First-principles data

* diamond cubic Si [Fd-3m], Pt_Si–C_Si, charge -1, spin 1/2, about Cs symmetry, nucleus: Si with 3 Si at 2.37 Å and 1 Pt at 2.40 Å, 2.4 Å from the atom with the most spin: r2SCAN on HSE06 geometries (remark: rough, as it's sensitive to the k-mesh; the isotropic part lacks core polarization) isotropic hyperfine constant a(²⁹Si) -175 MHz, ²⁹Si anisotropic HFCC A_aniso (A∥ = A_iso + 2A_aniso) -18.1 MHz
* beta-Si3N4, point defect Si_i, charge -1, spin 1/2, about Cs symmetry, nucleus: Si with 1 N at 2.08 Å and 1 Si at 2.28 Å, part of the defect and with the most spin: DD-PBE0 on HSE06 geometries (remark: the isotropic part lacks core polarization) isotropic hyperfine constant a(²⁹Si) 18.2 MHz, ²⁹Si anisotropic HFCC A_aniso (A∥ = A_iso + 2A_aniso) -81.3 MHz
* quartz (SiO2) [P3221], H_i–B_Si, charge -1, spin 1/2, about C1 symmetry, nucleus: Si with 4 O at 1.58 to 1.63 Å, 2.37 Å from the atom with the most spin: PBEsol on HSE06 geometries (remark: this charge is never the stable one; the isotropic part lacks core polarization) isotropic hyperfine constant a(²⁹Si) 5.42 MHz, ²⁹Si anisotropic HFCC A_aniso (A∥ = A_iso + 2A_aniso) -0.61 MHz
* sinoite (Si2N2O), V_O–Al_Si, charge 0, spin 1/2, about C1 symmetry, nucleus: Si with 3 N at 1.71 Å, with the most spin: r2SCAN on HSE06 geometries (remark: this charge is never the stable one; the isotropic part lacks core polarization) isotropic hyperfine constant a(²⁹Si) -375 MHz, ²⁹Si anisotropic HFCC A_aniso (A∥ = A_iso + 2A_aniso) -36.4 MHz
* 4H-SiC [P63mc], Ti on Si's site next to a vacancy of C, 4H polytype, charge -1, spin 1/2, on the hexagonal site of C and the quasi-cubic site of Si, about Cs symmetry, nucleus: Si with 4 C at 1.88 to 1.89 Å, 5.18 Å from the atom with the most spin, mean of 2 alike: DD-PBE0 on HSE06 geometries (remark: the isotropic part lacks core polarization) isotropic hyperfine constant a(²⁹Si) -28.9 MHz, ²⁹Si anisotropic HFCC A_aniso (A∥ = A_iso + 2A_aniso) -3.18 MHz